formula, symmetry, system, theory, volume per atom [Å³ per atom]
Mg3Mo, Cmcm, -, r²SCAN, 19.4
RaBiO3, R-3, -, r²SCAN, 17.1
orthorhombic TiHf2N4, "Pnma, #62", -, r²SCAN, 10.7
Re2RuZn2P3, P21/m, -, r2SCAN+rVV10, 14.7
Ag2WO4, P1, -, HSE06, 16.2
monoclinic HfMg4N4, "C2/m, #12", without spin polarization, r²SCAN, 13.1
triclinic W2S5, "P1, #1", -, r2SCAN+rVV10, 19.7
RuAu3P3, P-1, -, r2SCAN+rVV10, 16.3
orthorhombic LiB2C5N, "Pnma, #62", -, SCAN, 8.8
orthorhombic ZrSc2O5, "Cmc2_1, #36", -, r²SCAN, 13.5
orthorhombic Zn2CO3S, "Pccn, #56", -, r2SCAN+rVV10, 13.9
triclinic SnPO3Cl3, "P-1, #2", -, r²SCAN, 25.7
Cu3AlO6, P2/m, -, r²SCAN, 9.7
triclinic Ga2Se (gallium(I) selenide), "P-1, #2", -, r2SCAN+rVV10, 22.7
Mn2AlSn3Si3, I4mm, -, r²SCAN, 17.7
rhombohedral MoCuO2, "R-3m, #166", -, r2SCANh, 10.6
Sr2TeO5, Pnnm, -, r²SCAN, 17.4
monoclinic Ru2ZrO7, "P2_1/c, #14", -, r2SCAN+rVV10, 10.9
monoclinic Ag3As2, "P2/m, #10", -, r2SCAN+rVV10, 19.0
Y2CoVN4, Pc, -, r²SCAN, 13.1
CaFeN, P42/mmc, -, PBEsol, 14.8
Co3Ni, P63/mmc, -, PBEsol, 10.4
Be2AlGe2N5, C2221, -, r²SCAN, 9.5
triclinic Tc2MoLa4LiO12, "P-1, #2", -, HSE06, 12.6
orthorhombic Cu4Y3, "Cmcm, #63", -, r²SCAN, 19.8
triclinic Ti2SiO6, "P-1, #2", -, r2SCAN+rVV10, 11.3
triclinic Sc3Se3S, "P-1, #2", -, r2SCAN+rVV10, 21.9
LuBiSnO6, Pna21, -, r2SCAN+rVV10, 12.6
rhombohedral Sn3MnLi2O8, "R-3m, #166", -, r2SCAN+U, 12.4
monoclinic V2Nb3Te4, "P2/m, #10", -, r²SCAN, 31.2
Cr2Si5O12, Cmmm, -, r2SCAN+U, 17.0
orthorhombic VNa7O6, "Pna2_1, #33", -, r²SCAN, 14.1